According to r2SCAN meta-GGA, interstitial Cl in amorphous In-Ga-Zn oxide (In:Ga:Zn = 1:4:1) (remark: a learned potential made the glass; not checked against measurements; a lower hop is often missed; one hop doesn't show how mobile it is) has a σ_site of the lowest single-jump barrier for Cl migration, charge -1 of 0.58 eV.
According to r2SCAN meta-GGA, interstitial O in amorphous InGaZnO4 of low density (5.24 g/cm³) (remark: a learned potential made the glass; not checked against measurements; it may sooner change its charge at most sites; a lower hop is often missed) has a standard deviation over sites of the lowest single-hop barrier (charge 0, the O-O bond passes to another pair of O) of 0.26 eV.
At the HISS level, chlorine interstitial defect in amorphous In-Ga-Zn oxide of metal composition In:Ga:Zn = 2:3:1 (remark: a learned potential made the glass; not checked against measurements; a lower hop is often missed; one hop doesn't show how mobile it is) shows a σ_site of the lowest single-jump barrier for Cl migration, charge -1 of 0.55 eV.
At the HISS level, chlorine interstitial (Cl_i) in amorphous In-Ga oxide with In:Ga = 2:1 (remark: a learned potential made the glass; not checked against measurements; a lower hop is often missed; one hop doesn't show how mobile it is; the sites that gave a value needn't be typical) shows a σ_site of the lowest single-jump barrier for Cl migration, charge -1 of 0.55 eV.